{"formula": "SiH2Cl2 adsorbed on α-Al2O3(1-102) fluorinated to 8.2 terminal (μ1) F and 8.2 bridging F per nm²", "case": "coverage 0.82 per nm², intact", "xc": "r2SCAN+rVV10", "remark": "not checked against measurements; the surface is metastable, as it has a lower form", "binding energy to the surface (negative if bound) [eV]": -0.32}
{"formula": "HCHO on the (111) surface of iridium precovered with 2.9 PF3 species per nm²", "case": "1.03 nm² cell", "xc": "r2SCAN+rVV10//rev-vdW-DF2", "remark": "the same calculation in rev-vdW-DF2 missed its lab check on clean surfaces", "ΔE_ads (negative for stable adsorption) [eV]": -1.30}
{"formula": "Ni(PF3)4/NiAl(110) adsorption system (Al/Ni-terminated, 1.8 PF3/nm² preadsorbed)", "case": "1.64 nm² cell", "xc": "RPBE//rev-vdW-DF2", "remark": "the same calculation in rev-vdW-DF2 missed its lab check on clean surfaces", "ΔE_ads (negative for stable adsorption) [eV]": 0.24, "E_ads − E_ads(clean surface), positive if weaker [eV]": 0.06}
{"formula": "SiMe2(NMe2)2 adsorbed on hydroxylated wurtzite ZnO(0001), with 5.6 bridging OH per nm²", "case": "coverage 0.92 per nm², intact", "xc": "RPBE-D3//r2SCAN+rVV10", "remark": "not checked against measurements; the slab has an unscreened polarization field; a bond of the surface opens", "binding energy to the surface (negative if bound) [eV]": -1.62}
{"formula": "W(CO)6 adsorbed on bare Ni(111)", "case": "coverage 1.20 per nm², intact", "xc": "rev-vdW-DF2", "remark": "the same calculation in r2SCAN+rVV10 missed its lab check; at best metastable, as a reacted form is lower in r2SCAN+rVV10", "binding energy to the surface (negative if bound) [eV]": -2.26}
{"formula": "MoF6 on the hydroxylated (111) surface of cubic bixbyite In2O3, 3.4 bridging OH nm⁻²", "case": "coverage 0.56 per nm², intact", "xc": "rev-vdW-DF2//r2SCAN+rVV10", "remark": "not checked against measurements; at best metastable, as a reacted form is lower in r2SCAN+rVV10; a bond of the surface opens", "binding energy to the surface (negative if bound) [eV]": -1.53}
{"formula": "C2H4 on Si0.5Ge0.5(100) with mixed Si–Ge dimers, OH on the Si end and H on the Ge end, on alternate sides of the row", "case": "coverage 0.82 per nm², intact", "xc": "r2SCAN+rVV10", "remark": "not checked against measurements; one random arrangement of the alloy; at best metastable, as a reacted form is lower in r2SCAN+rVV10", "binding energy to the surface (negative if bound) [eV]": -0.32}
{"formula": "Al(CH3)3 on Al-terminated Al3Ta(110) with 3.6 preadsorbed N(CH3)2 per nm²", "case": "1.4 nm² cell", "xc": "optB88-vdW//rev-vdW-DF2", "remark": "the same calculation in rev-vdW-DF2 missed its lab check on clean surfaces; it may split as it lands", "ΔE_ads (negative for stable adsorption) [eV]": -0.69}
{"formula": "CO on GaN(10-10) with NH2 on all top Ga sites and H on all top N sites, one per site", "case": "coverage 1.01 per nm², intact", "xc": "RPBE-D3//r2SCAN+rVV10", "remark": "not checked against measurements; at best metastable, as a reacted form is lower in r2SCAN+rVV10", "binding energy to the surface (negative if bound) [eV]": -0.20}
{"formula": "MoO2Cl2* on Si-terminated tetragonal MoSi2(112) with I* preadsorbed at 5.6 nm⁻²", "case": "1.24 nm² cell", "xc": "RPBE//rev-vdW-DF2", "remark": "the same calculation in rev-vdW-DF2 missed its lab check on clean surfaces; the surface itself rearranges; the layer rearranges into a higher form than its reference, and a lower one may exist; the search may have missed a lower arrangement of the layer", "ΔE_ads (negative for stable adsorption) [eV]": 1.03}
{"formula": "CH3* on PhEt-covered Ru(10-15) (1.8 PhEt nm⁻²)", "case": "1.69 nm² cell, PhEt: ethylbenzene", "xc": "rev-vdW-DF2", "remark": "this method missed its lab check on clean surfaces", "ΔE_ads (negative for stable adsorption) [eV]": -2.45}
{"formula": "GaEt3 adsorbed on Si(111), with one Cl on each top Si atom", "case": "coverage 0.87 per nm², intact", "xc": "ωB97M-V//r2SCAN+rVV10", "remark": "not checked against measurements", "binding energy to the surface (negative if bound) [eV]": -0.60}
{"formula": "SiH3N(CH3)2 adsorbed on Si-terminated Mo3Si(110) precovered with 16.3 O per nm²", "case": "1.35 nm² cell", "xc": "r2SCAN+rVV10//rev-vdW-DF2", "remark": "the same calculation in rev-vdW-DF2 missed its lab check on clean surfaces; the surface itself rearranges; the layer rearranges into a lower form than its reference; it may split as it lands; the search may have missed a lower arrangement of the layer; may include a further rebuilding of the surface", "ΔE_ads (negative for stable adsorption) [eV]": -2.41}
{"formula": "CH3CH(CH3)NH2 adsorbed on Al/Cu-terminated θ-CuAl2(101)", "xc": "rev-vdW-DF2", "remark": "this method missed its lab check", "ΔE_ads (negative for stable adsorption) [eV]": -1.18, "formation energy taking CH4(g), NH3(g) and H2(g) as reference states [eV]": 0.90}
{"formula": "H2 on the (321) surface of molybdenum precovered with 2.7 CH2CHCH2 species per nm²", "case": "1.11 nm² cell", "xc": "r2SCAN+rVV10//rev-vdW-DF2", "remark": "the same calculation in rev-vdW-DF2 missed its lab check on clean surfaces", "ΔE_ads (negative for stable adsorption) [eV]": -0.29}
{"formula": "Si2Cl6 adsorbed on Ni/Si-terminated NiSi(111) precovered with 5.2 Cl per nm²", "case": "1.16 nm² cell", "xc": "RPBE//rev-vdW-DF2", "remark": "the same calculation in rev-vdW-DF2 missed its lab check on clean surfaces", "ΔE_ads (negative for stable adsorption) [eV]": 0.33, "E_ads − E_ads(clean surface), positive if weaker [eV]": -0.06}